Within DFT (r2SCAN), Si-site W in zinc-blende silicon carbide (q = +1, spin S = 1/2) (remark: the force constants are rough) is found to have an on-site force constant of W (softest direction) of 26.0 eV/Å², an on-site force constant of W (intermediate direction) of 26.0 eV/Å² and an on-site force constant of W (stiffest direction) of 39.9 eV/Å².